DFT results

| crystal | symmetry | theory | density of states within about 0.4 eV of the Fermi level [states/eV per atom] |
|---|---|---|---|
| BaSrMgTaO₆ | F4̄3m, cubic | hybrid DFT (HSE06) | 0.502 |